Calculated properties

Crystal  Theory  Remark  Result
atomic Sb on a single SnS2 sheet (1T polytype, isolated adatom)  transition-state theory on PBEsol with r2SCAN+rVV10's prefactor  the same calculation in r2SCAN+rVV10 missed its lab check on barriers  hopping rate per path in the easiest direction at 25 °C 2.1e+08 s⁻¹; hopping rate per path in the easiest direction at 100 °C 1.8e+09 s⁻¹; hopping rate per path in the easiest direction at 250 °C 2.1e+10 s⁻¹; hopping rate per path in the easiest direction at 400 °C 8.1e+10 s⁻¹
a single Au adatom on monolayer WSe2 under 1.5% of biaxial tension  transition-state theory on PBEsol  the same calculation in r2SCAN+rVV10 missed its lab check on barriers; the prefactor is assumed, and may be tenfold off  hopping rate per path in the easiest direction at 25 °C 1.2e+11 s⁻¹; hopping rate per path in the easiest direction at 100 °C 3.3e+11 s⁻¹
isolated Ni adatom on Ti(0001) under 1.5% biaxial compressive strain  transition-state theory on r2SCAN+rVV10 with PBEsol's prefactor  not checked against measurements; only a scale, as the barrier is under 3 kT  hopping rate per path in the easiest direction at 250 °C 2.6e+11 s⁻¹; hopping rate per path in the easiest direction at 400 °C 4.4e+11 s⁻¹
a single Y adatom on Ni(100)  transition-state theory on RPBE  the same calculation in r2SCAN+rVV10 missed its lab check on barriers  hopping rate per path in the easiest direction at 25 °C 6.1e+07 s⁻¹; hopping rate per path in the easiest direction at 100 °C 4.7e+08 s⁻¹; hopping rate per path in the easiest direction at 250 °C 4.8e+09 s⁻¹; hopping rate per path in the easiest direction at 400 °C 1.7e+10 s⁻¹
single nickel atom on the (100) face of iridium  transition-state theory on r2SCAN+rVV10  this method missed its lab check on barriers; functionals disagree on its spin  hopping rate per path in the easiest direction at 25 °C 0.00070 s⁻¹; hopping rate per path in the easiest direction at 100 °C 1.0 s⁻¹; hopping rate per path in the easiest direction at 250 °C 4100 s⁻¹; hopping rate per path in the easiest direction at 400 °C 410000 s⁻¹
isolated titanium adatom on the (0001) surface of cobalt subjected to 1.5% tensile biaxial strain  transition-state theory on r2SCAN+rVV10 with RPBE's prefactor  not checked against measurements  hopping rate per path in the easiest direction at 25 °C 1.9e+10 s⁻¹; hopping rate per path in the easiest direction at 100 °C 5.2e+10 s⁻¹
single Mo atom adsorbed on a pseudomorphic Ti bilayer on Ta(110)  transition-state theory on RPBE with PBEsol's prefactor  not checked against measurements; the added element's arrangement is assumed  hopping rate per path in the easiest direction at 25 °C 1.7e+08 s⁻¹; hopping rate per path in the easiest direction at 100 °C 1.3e+09 s⁻¹; hopping rate per path in the easiest direction at 250 °C 1.3e+10 s⁻¹; hopping rate per path in the easiest direction at 400 °C 4.7e+10 s⁻¹
single phosphorus atom on the (111) face of silver  transition-state theory on r2SCAN+rVV10  this method missed its lab check on barriers  hopping rate per path in the easiest direction at 25 °C 3.1e+10 s⁻¹; hopping rate per path in the easiest direction at 100 °C 8.4e+10 s⁻¹
single titanium atom on the (0001) face of zinc  transition-state theory on r2SCAN+rVV10  this method missed its lab check on barriers; functionals disagree on its spin  hopping rate per path in the easiest direction at 25 °C 4.8e+08 s⁻¹; hopping rate per path in the easiest direction at 100 °C 3.3e+09 s⁻¹; hopping rate per path in the easiest direction at 250 °C 3e+10 s⁻¹; hopping rate per path in the easiest direction at 400 °C 1e+11 s⁻¹
single P adatom on 1L-MoTe2  transition-state theory on rev-vdW-DF2 with r2SCAN+rVV10's prefactor  the same calculation in r2SCAN+rVV10 missed its lab check on barriers  hopping rate per path in the easiest direction at 25 °C 8.9e+08 s⁻¹; hopping rate per path in the easiest direction at 100 °C 3.5e+09 s⁻¹; hopping rate per path in the easiest direction at 250 °C 1.7e+10 s⁻¹; hopping rate per path in the easiest direction at 400 °C 4.1e+10 s⁻¹
single rhenium atom on the (111) face of platinum  transition-state theory on RPBE with r2SCAN+rVV10's prefactor  the same calculation in r2SCAN+rVV10 missed its lab check on barriers  hopping rate per path in the easiest direction at 25 °C 21000 s⁻¹; hopping rate per path in the easiest direction at 100 °C 1e+06 s⁻¹; hopping rate per path in the easiest direction at 250 °C 8.7e+07 s⁻¹; hopping rate per path in the easiest direction at 400 °C 1e+09 s⁻¹
single Pb adatom on H-terminated Si(111) (one H per surface Si atom)  transition-state theory on r2SCAN+rVV10  this method missed its lab check on barriers; the search for paths was incomplete; it has partly or wholly broken a bond of the surface; assumes that the spin changes freely along the path  hopping rate per path in the easiest direction at 25 °C 130 s⁻¹; hopping rate per path in the easiest direction at 100 °C 17000 s⁻¹; hopping rate per path in the easiest direction at 250 °C 4.3e+06 s⁻¹; hopping rate per path in the easiest direction at 400 °C 9.4e+07 s⁻¹